Within PBEsol ΔSCF on r2SCAN+rVV10 geometries, a C atom (in C7H19N2Sn; bonded to 3 H and C; one of 2 alike) of the adsorbed product of the step O-H* + Sn(iPr)(NMe2)3 → O-Sn(iPr)(NMe2)2* + HNMe2 on hydroxylated wz-ZnO(0001) (5.6 μ-OH nm⁻²) (θ = 0.92 nm⁻²) (remark: its lab check passed, but had no case like this; the slab has an unscreened polarization field; the slab's own field lowers the top's lines by roughly 0.2 eV against the substrate's; the product may have lower forms) is found to have a C 1s core-level binding energy (CLBE, from the surface's pre-adsorption vacuum level, aligned to one measured peak) of 288.87 eV.

gas-phase ligand exchange between RhF₆ and SiH(CH₃)₃ to form RhHF₅ and SiF(CH₃)₃ was studied in r2SCAN-D4//ωB97X-D3(BJ) (remark: not checked against measurements; a species has a lower, rearranged form), where its Δ_rH(298 K) equals -174.5 kJ mol⁻¹.

An In atom (neighbours O at 2.11, 2.13, 2.20, 2.30 and 2.38 Å; H at 1.81 Å; nearest metal In at 3.22 Å; 1.81 Å from the defect) at an O vacancy holding two H (charge 0; as two H on metals; the missing O was bonded to 4 In; nearest metals In at 2.2 Å, In at 2.2 Å, In at 2.2 Å, In at 2.4 Å and In at 3.7 Å) in amorphous InGaO_x (In/Ga = 3/1) was studied in HSE06 ΔSCF on r2SCAN geometries (remark: not checked against measurements; a learned potential made the glass), where its ΔBE(In 3d) relative to the In mean in the defect-free film equals 0.07 eV.

Within HISS, an O vacancy near the interface of amorphous ZrO2 on amorphous Al2O3 (5.2 Å into the amorphous Al2O3 from interface 1, total charge 0, reaction: the O vacancy + H2 → 2 H on its cations) (remark: one path at one site in one model; not checked against measurements) is found to have a ΔE_IS vs. neutral site + H₂(g) of 0.71 eV, an energy of the transition state with respect to the neutral site plus free H₂ of 1.28 eV and an E_FS relative to neutral site + H₂(g) of -1.09 eV.

Within PBEsol on HSE06 geometries, the (C(O) + Ca(Al)) complex in α-alumina (charge -1, spin 1, about C1 symmetry, nucleus: Al with 5 O at 1.87 to 2.03 Å and 1 C at 1.91 Å, 1.91 Å from the atom with the most spin) (remark: the isotropic part lacks core polarization) is found to have an a_iso(²⁷Al) of -29.5 MHz and an axial part b of the aluminum-27 hyperfine interaction (A∥ = A_iso + 2b) of 1.04 MHz.

Within DFT-r2SCAN, Cu interstitial at the Ga-core 90° Shockley partial dislocation in GaSb (gallium antimonide) in No. 216 (Burgers vector 1/6⟨112⟩, line along ⟨110⟩, glide plane (111), core structure: glide set, with the double-period reconstruction, one defect per 17.3 Å of line) is found to have a nearest-neighbor distance of Cu in bulk, q = +1 of 2.59 angstrom and a q_Löwdin(Cu), bulk, defect charge +1 of 0.77 e.

Within BEEF-vdW on rev-vdW-DF2 geometries, an ordered monolayer of the aminosilane C11H19NSi (O-H* + R-SiMe2(NMe2) → O-SiMe2R* + HNMe2, R = benzyl) on 4H-SiC(0001), with one OH on each top Si atom (3.05 molecules per nm², 2 per cell) (remark: this kind of calculation missed its lab check; on the hexagonally stacked one of this polytype's two terraces; such changes were mostly too negative; the uncoated slab has two close forms, which differ in work function) is found to have a ΔWF upon coating (vacuum-level offset, band bending not included) of -0.15 eV.

An In atom (with a share of the trapped electrons; neighbours O at 2.18, 2.18 and 2.21 Å; nearest metal Zn at 2.76 Å; 2.22 Å from the defect) at an O vacancy (charge 0; the missing O was bonded to 1 In and 3 Zn; nearest metals Zn at 1.9 Å, In at 2.2 Å, Zn at 2.3 Å, Zn at 2.3 Å and In at 3.3 Å) in amorphous InZnO_x (In/Zn = 2/1) was studied in DFT-r2SCAN (remark: a learned potential made the glass; includes a lasting rearrangement of the glass), where its additional s electron count in the atom's sphere compared with its defect-free value equals 0.20.

Within rev-vdW-DF2, an ordered monolayer of the carboxylic acid C7H6O2 (R-COOH → RCOO* + ½ H2, R = phenyl) on bare Rh(111) surface (grafting density 4.02 molecules/nm², 2 per simulation cell) (remark: this kind of calculation missed its lab check; such changes were mostly too negative) is found to have a work function change upon coating of -1.67 eV.

heavily doped InP (F-43m) with 3.12% substitution of In by Ti ([Ti] = 6.1×10²⁰ cm⁻³) (neutral dopants in periodic images, cell of undoped host at r2SCAN+rVV10, -42m, no SOC) was studied in LAK on r2SCAN geometries (remark: not checked against measurements; another form is close in energy, and other methods may prefer it), where its calculated average energy of the next-to-lowest majority-spin dopant-induced band in the gap, from the valence band edge equals 1.52 eV, its calculated second-lowest majority-spin gap impurity band minimum relative to the VBM equals 1.48 eV, its calculated E_top − E_VBM of the second-lowest majority-spin impurity band in the gap equals 1.56 eV, its filling of the second-lowest majority-spin impurity band in the gap equals 0.0 %, its Ti site projection of the second-lowest spin-majority in-gap defect band equals 78 % and its contribution of the neighbors of Ti to the second-lowest majority-spin impurity band in the gap equals 4 %.

The (Ga(Ti) + V(O)) complex in rutile titanium dioxide in No. 136 (charge +1, atom: Ga with 5 O at 1.86 to 1.97 Å, part of the defect) was studied in r2SCAN ΔSCF (remark: such values missed their lab check, which had only other elements), where its Ga 2p XPS chemical shift vs. Ga on the Ti site (q = -1) equals 0.28 eV, its initial-state contribution to the Ga 2p core-level shift relative to substitutional Ga on the Ti site in charge state -1 equals 0.35 eV and its final-state contribution to the Ga 2p core-level shift relative to Ga on the Ti site in charge state -1 equals -0.07 eV.

A Zn atom (bonded to 4 O; 3.44 Å from the defect) at an O vacancy (charge +2; the missing O was bonded to 1 In and 3 Zn; nearest metals Zn at 2.1 Å, Zn at 2.1 Å, In at 2.5 Å, Zn at 2.8 Å and In at 3.3 Å) in amorphous In-Zn oxide (In:Zn = 1:3) was studied in DFT-r2SCAN (remark: such values missed their lab check; a learned potential made the glass), where its ⁶⁷Zn quadrupolar coupling constant C_Q equals -21.2 MHz and its asymmetry parameter η of the electric field gradient tensor equals 0.86.